isolated Zr atom on free-standing monolayer 1H-MoS2 containing a tilt grain boundary of misorientation angle 21.8° made of 5- and 7-membered rings with Mo-Mo homoelemental bonds, adsorption site, 120-atom periodic sheet | HSE06+rVV10 on r2SCAN+rVV10 geometries (remark: the cell has a second, opposite boundary) | HOMO energy relative to the vacuum level on the atom's side: -5.58 eV | absolute LUMO level on the vacuum scale, atom side: -4.84 eV
MgO, Tc dopant on a Mg site, charge 0, spin 1/2, about D4h symmetry, nucleus: O with 6 Mg at 2.09 to 2.10 Å, 4.7 Å from the atom with the most spin, mean of 8 alike | r2SCAN on HSE06 geometries | ¹⁷O C_Q: -0.04 MHz | atomic spin population (Voronoi partitioning): 0.001 electrons
c-BN, B vacancy, total magnetic moment 2 μB for q = +1 and 3 μB for q = 0, metastable configuration at q = +1 | DD-r2SCAN (remark: may be a broken-symmetry spin state; such values missed their lab check) | emission linewidth at 0 K for electron capture by the +1 charge state: 0.49 eV
a-InGaZnO (In:Ga:Zn = 5:1:3), O atom (neighbours In at 2.14 Å (which has 6 O), In at 2.17 Å (5 O), In at 2.20 Å (6 O), Zn at 2.38 Å (5 O); 2.68 Å from the defect) at interstitial H (charge -1; as H on metal; nearest metals Zn at 1.7 Å, In at 1.9 Å, Zn at 2.6 Å, In at 3.2 Å and In at 3.3 Å) | HSE06 ΔSCF on r2SCAN geometries (remark: not checked against measurements; a learned potential made the glass; usually not the lowest form at this charge; includes a lasting rearrangement of the glass; without the cell's charged background, about 0.2 eV higher per unit of positive charge) | O 1s XPS binding energy shift vs. the mean over O atoms in the defect-free film: -0.78 eV
ScAl (Pm-3m), Nb diffusion by exchange with a vacancy, substituting for Al, as a complex with a vacant Al site | optB86b-vdW on r2SCAN geometries (remark: not checked against measurements) | solute–vacancy binding energy (positive = attractive): -0.15 eV
F_O in amorphous In-Zn oxide (In:Zn = 5:1), where the host O had one 1.93 Å bond to Zn and two bonds to In of 2.10 and 2.14 Å | HSE06 (relaxed in HSE06) (remark: a learned potential made the glass; not checked against measurements; one site in one model) | Fermi level, counted upwards from the conduction band minimum, at which the ion takes two electrons and parts into a neutral O vacancy and a distant ion (charge +1): 1.43 eV
bare TiC(100), ordered monolayer of the thiol C10H5F17S (R-SH → RS* + ½ H2, R = 1H,1H,2H,2H-perfluorodecyl), 3.06 molecules per nm², 2 per cell | rev-vdW-DF2 (remark: this kind of calculation missed its lab check; such tilts were far too large) | average tail tilt angle from the surface normal: 38 °
Si (P6_3/mmc), hexagonal-diamond structure, in tension along [2-1-10], other stresses relaxed | DFT (r2SCAN) | min. Si-Si distance at max. stress (neighbors defined at zero strain): 2.36 Å | d_max(Si–Si) at peak stress over the neighbour pairs of the undeformed lattice: 2.60 Å
Ti5Si3 (P6_3/mcm), Zr diffusion by exchange with a vacancy, substituting for Ti, as a complex with a vacant Ti site | DFT (r2SCAN) (remark: a structure wasn't relaxed in its final electronic state) | magnetic moment of Zr in the lowest-energy state: 0 μ_B | ground-state relaxation volume: -0.1 Å^3 | shortest Zr–Si interatomic distance in the most stable configuration: 2.64 Å | shortest Zr–Ti interatomic distance in the most stable configuration: 3.16 Å
Zn adatom on Ru(0001) | r2SCAN+rVV10 (remark: the program warned about an electronic state) | nearest-neighbor Ru distance at the saddle point of the minimum-barrier hop: 2.47 Å | perpendicular height at the transition state for the most favourable hop, referenced to the clean surface's highest atom: 2.01 Å | Bader partial charge at the lowest-barrier hop's transition state: 0.23 e | absolute Hirshfeld spin moment of the adatom at the saddle point of the easiest hop: 0.00 μ_B
hydroxylated (101) face of α-cristobalite SiO2 with 4.9 OH nm⁻² present as single silanols, band of the O-H stretch of OH bonded to Hf (the lower in wavenumber of 2 such; one mode per cell) at the reacting site after the step Hf-O-H* + SiMe3(NMe2) → Hf-O-SiMe3* + HNMe2 (earlier: HfCl4 binds at O-H and loses Cl as HCl, then H2O replaces the grafted group's Cl with OH, releasing HCl (three times)), cell area 1.6 nm² | r2SCAN+rVV10 (remark: the product may have lower forms) | avg. bond length (stretching bonds): 0.962 Å | Cartesian interatomic force constant along the bond: 49.7 eV/Å²
Mg-doped Σ13 (431)[-111] symmetric tilt grain boundary of bcc Mo, substitutional at Mo site, 0.99 solute atoms/nm² | LAK + Landauer transport (remark: the same calculation in r2SCAN missed its lab check on pure metals' clean boundaries; may not be converged) | solute contribution to the specific grain boundary resistance: 0.017 fΩ m² | resistance–area product (RA): 0.880 fΩ m² | ⟨R⟩, average electron reflection probability: 50.1 % | Landauer G/A: 0.5691 ×10¹⁵ S/m²
PH3 adsorbate on a bare β-Si3N4(10-10) slab, molecular adsorbate, areal density 0.76 nm⁻² | ωB97M-V//r2SCAN+rVV10 (remark: not checked against measurements) | adsorbate binding energy E_b (more negative = stronger binding): -1.23 eV
monoclinic ZrO2 (P2_1/c), As dopant on a Zr site, N↑ − N↓ equivalent to 1 μB at q = -2 and 0 μB at q = -3 | hybrid DFT (HSE06) (remark: one charge is never the lowest (negative U); the same atoms are lower as another defect; such energies were too low in their lab check) | vertical optical ionization energy, electron to the conduction band, initial charge state -3: 1.59 eV
HF attack on the B-O bond of the [B(OH)3-OSiH3]⁻ cluster, a model of borosilicate glass, in water, dissociative route in 1 M etchant with 3 extra explicit solvent waters | LC-ωPBE-D3(BJ)/SMD//B3LYP-D4 (remark: this method missed its lab check; the change with temperature is unreliable) | log10 of the pseudo-first-order Eyring rate constant per bond in s⁻¹ at 80 °C and 1 mol/L etchant: 7.4
amorphous In-Zn oxide (In:Zn = 1:5), Zn atom (bonded to 4 O; 3.37 Å from the defect) at interstitial H (charge -1; as H on metal; nearest metals Zn at 1.6 Å, Zn at 1.7 Å, Zn at 2.4 Å, Zn at 2.5 Å and In at 3.1 Å) | LAK on r2SCAN geometries (remark: such values missed their lab check; a learned potential made the glass; usually not the lowest form at this charge) | nuclear quadrupole coupling constant C_Q of ⁶⁷Zn: -9.9 MHz
bare rutile TiO2(110), ordered monolayer of the phosphonic acid C11H25O3P (R-PO(OH)2 → RPO3H* + H*, R = undecyl, H* on a surface anion) | r2SCAN+rVV10 on rev-vdW-DF2 geometries (remark: not checked against measurements; sensitive to the slab's thickness; a small difference, which magnifies errors; at one density or more, not every molecule is bonded to the surface; at one density or more, protons moved, so the layer isn't quite the equation's product) | differential reaction energy per molecule from 3.49 to 5.23 molecules/nm² (negative = favorable): -1.9 eV
homogeneous gas reaction WF6 + GeH3 → WF5 + GeH3F (abstraction route) | ωB97X-D3(BJ) | ΔS‡(298 K, 1 bar) relative to separated reactants on the doublet surface: -108.9 J/(mol K) | vibrational zero-point component of Δ‡H on the doublet PES referenced to the separated reactants: 0.6 kJ/mol
reaction SiCH2CHCH2* → CH2CHCH2* + Si* on Ni/Si-terminated NiSi(010) (axes b < a < c) | RPBE//rev-vdW-DF2 (remark: not checked against measurements) | energy of reaction with all species adsorbed separately: -0.09 eV
unsupported (001) nanosheet comprising 6 cationic layers of t-HfO2 (P42/nmc), hkl relative to a 3.6 Å × 3.6 Å × 5.2 Å cell, unpassivated | PBEsol on r2SCAN+rVV10 geometries (remark: not checked against measurements; it may have no barrier to the lower form; only metastable) | γ_surf (mean of both faces): 1.4 J m⁻² | E − E(bulk monoclinic P21/c): 516.6 meV per cation | unsigned vacuum potential jump ΔV_vac between opposite faces: 0.00 eV
amorphous gallium-zinc oxide (1:5 Ga:Zn), O atom (bonded to 3 Zn at 1.91 to 1.95 Å), pristine, quenched model 7 | r2SCAN with semicore states (remark: such values missed their lab check; a learned potential made the glass) | ¹⁷O QCC (C_Q): 2.53 MHz
MoSi2 (I4/mmm), 0.2 atomic percent excess silicon | r2SCAN + dilute-defect thermodynamics (remark: this method missed its lab check on diffusion in compounds; a lower path may exist; uses lower magnetic states in which it wasn't relaxed; may not be converged with the cell's size) | c-axis effective activation energy for diffusion mediated by Mo vacancies at 300 °C, E_f + E_m: 7.55 eV | effective activation energy for diffusion along c via the Mo antisite-vacancy pair at 300 °C (formation + migration): 13.72 eV | Q_eff for c-axis diffusion via divacancies at 300 °C, E_f + E_m: 7.71 eV
polar orthorhombic (Pca21) HfO2 with Mg on 6.25% of the cation sites and Nb on 12.5% of the cation sites, stress-free, one quasi-random Hf26Nb4Mg2O64 cell, single domain, axis 1 the long one and 3 along the polarization as counted from fluorite | DFT (r2SCAN) (remark: not checked against measurements) | stiffness coefficient C11: 324 GPa | stiffness coefficient C22: 390 GPa | stiffness coefficient C33: 389 GPa | stiffness coefficient C23: 122 GPa | stiffness coefficient C13: 85 GPa | stiffness coefficient C12: 120 GPa
a-InGaZnO (In:Ga:Zn = 4:2:3), O atom (neighbours Zn at 2.05 Å (which has 4 O), Zn at 2.10 Å (4 O), In at 2.13 Å (3 O), In at 2.16 Å (5 O); 3.5 Å from the defect) at an O vacancy holding one H (charge 0; as H on metal; the missing O was bonded to 3 In and 1 Zn; nearest metals In at 1.9 Å, In at 2.4 Å, Zn at 2.5 Å, In at 2.6 Å and Zn at 3.6 Å) | DFT (r2SCAN) (remark: a learned potential made the glass; it may ionize in a larger cell; this form is never the stable one in HSE06) | site-projected s spin magnetisation (PAW sphere): 0.006 electrons | p-electron spin moment of the atom within its PAW sphere: 0.055 electrons